Simulation summary

| Crystal | Space group | Method | Remark | E$_{f}$ [eV atom⁻¹] |
|---|---|---|---|---|
| ScGaN$_{2}$ | #156 | AM05 | - | -1.20 |
| Ag$_{2}$V$_{3}$S$_{6}$Te | #189 | vdW-DF-cx | - | -0.93 |
| ZrMoPBr | Pmm2 | PBE+D3(BJ) | - | -0.66 |
| CaMg$_{2}$AsBi | #156 | r²SCAN | - | -0.88 |
| TaBiP2O10 | Pm | GGA-PBEsol | doubtful: it includes the strain energy of another functional's geometry | -1.58 |
| GeSn$_{2}$C$_{3}$ | #12 | optB86b-vdW | doubtful: it includes the strain energy of another functional's geometry | 0.86 |
| AgCuPdSn | #216 | GGA-PBEsol | - | -0.16 |
| Pd$_{4}$Al$_{3}$Pb | #146 | WC | doubtful: it includes the strain energy of another functional's geometry | -0.66 |
| Sr$_{2}$ZrNbO$_{6}$ | #123 | RPBE | doubtful: it includes the strain energy of another functional's geometry | -2.86 |
| HfSi$_{2}$N$_{4}$ | #11 | PET-OMat-S (machine-learned potential) | - | -1.20 |
| Sn$_{2}$CuO$_{3}$ | #129 | LDA | - | -1.11 |
| Sc$_{2}$GaAlSe$_{6}$ | #146 | LDA | doubtful: it includes the strain energy of another functional's geometry | -1.13 |
| Ca$_{2}$TiSnO$_{6}$ | #225 | AM05 | - | -2.61 |
| Ti$_{3}$Ni$_{5}$ | #229 | GGA-PBE | doubtful: it includes the strain energy of another functional's geometry | -0.28 |
| IrCo$_{2}$Ni | #25 | vdW-DF-C09 | - | 0.02 |
| SnAlAsSe | #123 | GGA-PBEsol | - | -0.25 |
| MgGeN$_{2}$ | #156 | LDA | - | -0.66 |
| MnFeCo$_{3}$Ni$_{3}$ | #115 | GGA-PBEsol | - | -0.01 |
| Cu$_{2}$SnGeO$_{4}$ | #164 | MACE-MPA-0 (machine-learned potential) | - | -1.03 |
| CdSn$_{3}$O$_{4}$ | #99 | MACE-MPA-0 (machine-learned potential) | doubtful: it includes the strain energy of another functional's geometry | -1.26 |
| Pb2ZrTiO6 | P4/mmm | GGA-PBEsol | - | -2.45 |
| CdZnSc$_{4}$O$_{8}$ | #216 | GGA-PBE | doubtful: it includes the strain energy of another functional's geometry | -2.88 |
| YScInN3 | Imm2 | GGA-PBE | doubtful: it includes the strain energy of another functional's geometry | -1.05 |
| ScYO3 | R32 | SevenNet-l3i5 (machine-learned potential) | - | -3.49 |